formula & case & theory & remark & result \\
\hline
adsorbed CCHC(C)O on Mo(321) & - & optB88-vdW//rev-vdW-DF2 & the same calculation in rev-vdW-DF2 missed its lab check & formation energy referenced to gas-phase CH$_{4}$, H$_{2}$O and H$_{2}$ 2.92 eV \\
Ta(CH$_{3}$O)$_{2}$ on N-terminated ε-TaN(10-11) & - & r2SCAN+rVV10//rev-vdW-DF2 & the same calculation in rev-vdW-DF2 missed its lab check & E$_{form}$ using solid Ta and CH$_{4}$, H$_{2}$O and H$_{2}$ gases as references -1.18 eV \\
atomic O adsorbed on Al-terminated γ-TiAl(110) & - & RPBE//rev-vdW-DF2 & the same calculation in rev-vdW-DF2 missed its lab check & formation energy with H$_{2}$O(g) and H$_{2}$(g) as reference states -1.49 eV \\
Al(CH$_{3}$CH(CH$_{2}$)CH$_{3}$)3I adsorbed on a (110)-oriented, aluminum-terminated Al$_{3}$Ta substrate & - & RPBE//rev-vdW-DF2 & the same calculation in rev-vdW-DF2 missed its lab check & E$_{form}$ using solid Al and CH$_{4}$, HI and H$_{2}$ gases as references 8.48 eV \\
CCHCHC(O)CHC adsorbed on Rh(111) & - & rev-vdW-DF2 & this method missed its lab check & formation energy referenced to gas-phase CH$_{4}$, H$_{2}$O and H$_{2}$ 6.71 eV \\
NH adspecies on the Al termination of RuAl(100) & - & optB88-vdW//rev-vdW-DF2 & the same calculation in rev-vdW-DF2 missed its lab check & formation energy with NH$_{3}$(g) and H$_{2}$(g) as reference states -0.35 eV \\
O$_{2}$ as a molecular interstitial in an amorphous InGaZnO$_{4}$ matrix & averaged over sites bordering voids, Fermi level at the bottom of the conduction band, O$_{2}$ gas as reference & HSE06 (relaxed in HSE06) & a learned potential made the glass; not checked against measurements, and a related check on crystals missed; without dispersion & E$_{form}$, charge state 0 1.01 eV; E$_{form}$, charge state -1 0.18 eV; E$_{form}$, charge state -2 -0.28 eV \\
O vacancy that has trapped two H in amorphous In–Ga oxide of composition In:Ga = 1:2 & mean over sites, E$_{F}$ = E$_{CBM}$, vs. ½O$_{2}$ and ½H$_{2}$ & DFT-r2SCAN & a learned potential made the glass; not checked against measurements & E$_{form}$, charge state +2 2.87 eV; E$_{form}$, charge state 0 4.05 eV \\
one added water molecule (whole or as two hydroxyls) in amorphous In-Zn oxide (In:Zn = 1:2) & mean over sites beside voids, Fermi level at the conduction band minimum, against water vapour & HSE06 (relaxed in HSE06) & a learned potential made the glass; not checked against measurements, and a related check on crystals missed; without dispersion & formation energy (charge 0, as two hydroxyls) -0.82 eV; formation energy (charge 0, as a whole molecule) -0.15 eV \\
CHCHN adspecies on the Si termination of NiSi$_{2}$(111) & - & RPBE//rev-vdW-DF2 & the same calculation in rev-vdW-DF2 missed its lab check & formation energy referenced to gas-phase CH$_{4}$, NH$_{3}$ and H$_{2}$ 3.77 eV \\
SiI$_{2}$OCH(CH$_{2}$N(CH$_{3}$)$_{2}$)(CH$_{3}$) adsorbed on the nickel-terminated (100) surface of δ-phase Ni$_{2}$Si (indexed with b < a < c) & - & optB88-vdW//rev-vdW-DF2 & the same calculation in rev-vdW-DF2 missed its lab check & formation energy (against CH4(g), NH3(g), H2O(g), SiH4(g), HI(g) and H2(g)) -1.39 eV \\
substitutional F at the O site in a-InGaZnO with In:Ga:Zn = 2:3:1 & O site with bonds to Ga (1.87, 1.93 Å) and In (2.18 Å) before defect formation, ε$_{F}$ at the CBM, μ = ½E(F$_{2}$) and ½E(O$_{2}$) & DFT-HSE06 & a learned potential made the glass; not checked against measurements; one site in one model & E$_{form}$, charge state +1 -0.85 eV; E$_{form}$, charge state -1 1.76 eV \\